Simulation summary

At the DFT-HSE06 level, AuInS$_2$ (No. 72) shows a high-frequency dielectric constant of 6.06, a n of 2.46, a birefringence of 0.326, an optical reflectivity at photon energies below E$_g$ of 0.178 and an α$_{el}$ of 14.3 Å³ per formula unit.
At the DFT-r2SCAN level, Sr$_2$CaO$_3$ (No. 164) shows a high-frequency dielectric constant of 3.53, an ε$_0$ − ε$_∞$ of 12.8, a n of 1.88, a birefringence of 0.001, an optical reflectivity at photon energies below E$_g$ of 0.093 and an α$_{el}$ of 10.5 Å³ per formula unit.
At the DFT-HSE06 level, Na$_2$PdP$_2$O$_7$ (No. 15) shows a high-frequency dielectric constant of 2.68, a n of 1.64, a birefringence of 0.022, an optical reflectivity at photon energies below E$_g$ of 0.058 and an α$_{el}$ of 13.3 Å³ per formula unit.
At the DFT-HSE06 level, BaLa$_4$Cu$_5$O$_{12}$ (No. 83) shows a high-frequency dielectric constant of 5.13, a n of 2.27, a birefringence of 0.084, an optical reflectivity at photon energies below E$_g$ of 0.150 and an α$_{el}$ of 39.9 Å³ per formula unit.
At the DFT-HSE06 level, InS (No. 187) shows a high-frequency dielectric constant of 6.03, a n of 2.46, a birefringence of 0.160, an optical reflectivity at photon energies below E$_g$ of 0.177 and an α$_{el}$ of 7.87 Å³ per formula unit.
According to DFT-HSE06, TiSi2O6 (C2/c) has a high-frequency dielectric constant of 3.20, a n of 1.79, a birefringence of 0.070, an optical reflectivity at photon energies below E$_g$ of 0.080 and an α$_{el}$ of 10.6 Å³ per formula unit.
According to DFT-r2SCAN, MgGeO3 (Pbca) has a high-frequency dielectric constant of 3.09, an ε$_0$ − ε$_∞$ of 4.67, a n of 1.76, a birefringence of 0.017, an optical reflectivity at photon energies below E$_g$ of 0.075 and an α$_{el}$ of 5.52 Å³ per formula unit. In experiments on MgGeO3 (phase not stated), the refractive index is 1.755 (at 589 nm, middle principal value).
At the DFT-HSE06 level, La$_2$MoO$_6$ (No. 142) shows a high-frequency dielectric constant of 3.95, a n of 1.99, a birefringence of 0.014, an optical reflectivity at photon energies below E$_g$ of 0.109 and an α$_{el}$ of 16.0 Å³ per formula unit.
At the DFT-r2SCAN level, HfO$_2$ (No. 60) shows a high-frequency dielectric constant of 4.38, an ε$_0$ − ε$_∞$ of 17.2, a n of 2.09, a birefringence of 0.072, an optical reflectivity at photon energies below E$_g$ of 0.125 and an α$_{el}$ of 4.65 Å³ per formula unit. As measured, HfO2 (phase not stated) has an electronic permittivity of 4 (from refractive index squared) and a refractive index of 1.95 (infrared).
At the DFT-HSE06 level, NiVO$_3$ (No. 2) shows a high-frequency dielectric constant of 5.72, a n of 2.39, a birefringence of 0.249, an optical reflectivity at photon energies below E$_g$ of 0.168 and an α$_{el}$ of 7.17 Å³ per formula unit.
At the r²SCAN and r²SCAN+rVV10 level, SbF$_5$ (No. 15) shows a high-frequency dielectric constant of 2.18, an ε$_0$ − ε$_∞$ of 3.29, a n of 1.48, a birefringence of 0.039, an optical reflectivity at photon energies below E$_g$ of 0.037 and an α$_{el}$ of 5.41 Å³ per formula unit.
At the DFT-r2SCAN level, Cd$_5$OS$_4$ (No. 119) shows a high-frequency dielectric constant of 5.72, an ε$_0$ − ε$_∞$ of 4.17, a n of 2.39, a birefringence of 0.029, an optical reflectivity at photon energies below E$_g$ of 0.168 and an α$_{el}$ of 33.8 Å³ per formula unit.